Calculated properties

compound & symmetry & method & remark & E$_f$ [eV per atom] \\
\hline
tetragonal YCa$_4$Se$_5$ & I4/m, tetragonal & r2SCAN+rVV10 & - & -2.27 \\
tetragonal Ga$_2$ZnPdLa & I$\bar{4}$m2, tetragonal & r2SCAN-L & doubtful: it includes the strain energy of another functional's geometry & -0.67 \\
rhombohedral Cd$_5$S$_3$Te$_2$ & R3m, rhombohedral & DFT-HSE06 & - & -0.66 \\
Co3NiCu3 & I4mm & DFT-r2SCAN & - & 0.07 \\
cubic Nb$_4$Na$_3$KO$_{12}$ & Im$\bar{3}$m, cubic & AM05 & doubtful: it includes the strain energy of another functional's geometry & -2.56 \\
rhombohedral Li$_2$RbAsCl$_6$ & R$\bar{3}$, rhombohedral & AM05 & doubtful: it includes the strain energy of another functional's geometry & -1.37 \\
trigonal In$_4$PAsSb$_2$ & P3m1, trigonal & MACE-MPA-0 (machine-learned potential) & - & -0.15 \\
monoclinic In$_5$Cu$_2$Sr & C2/m, monoclinic & DFT (LDA) & doubtful: it includes the strain energy of another functional's geometry & -0.21 \\
rhombohedral NbTaSr$_3$O$_8$ & R3m, rhombohedral & DFT-PBEsol & - & -3.00 \\
tetragonal GaCu$_2$Ti$_3$ & P4/mmm, tetragonal & vdW-DF3-opt1 & doubtful: it includes the strain energy of another functional's geometry & -0.23 \\
tetragonal Pt$_2$IrNb$_3$ & P4/mmm, tetragonal & r2SCAN-L & doubtful: it includes the strain energy of another functional's geometry & -0.61 \\
hexagonal perovskite Ru$_2$Ba$_3$NaO$_9$ & - & DFT-r2SCAN & not the ground state & -2.11 \\
Sc2NiGa & P4/mmm & DFT-r2SCAN & - & -0.59 \\
triclinic Sr$_3$BaSb$_4$H$_4$ & P1, triclinic & DFT (LDA) & doubtful: it includes the strain energy of another functional's geometry & -0.75 \\
rhombohedral Pb$_3$Ti$_8$SiN$_4$ & R$\bar{3}$m, rhombohedral & DFT-HSE06 & - & -0.98 \\
orthorhombic RuPuB$_4$ & Cmmm, orthorhombic & DFT-r2SCAN & not the ground state & -0.64 \\
MgLa2ZrO6 & P21/c & DFT-PBEsol & - & -3.38 \\
tetragonal Zn$_4$La$_2$MgSi$_3$ & P$\bar{4}$m2, tetragonal & DFT-HSE06 & - & -0.45 \\
MnFe7 & I4/mmm & DFT-r2SCAN & doubtful & 0.06 \\
RbKAg2Cl6 & P-1 & SevenNet-l3i5 (machine-learned potential) & doubtful: it relaxed to a cell whose proportions differ from the given one's by over 8% & -1.06 \\
monoclinic TaSr$_2$N$_3$ & C2/c, monoclinic & DFT-r2SCAN & - & -1.36 \\
tetragonal AlMoSb & I4mm, tetragonal & DFT-r2SCAN & - & -0.15 \\
tetragonal Al$_2$Pd$_5$Y & I4/mmm, tetragonal & BEEF-vdW & doubtful: it includes the strain energy of another functional's geometry & -0.91 \\
monoclinic Rh$_4$Ti$_3$HfSi$_4$ & Pm, monoclinic & DFT-r2SCAN & - & -1.05 \\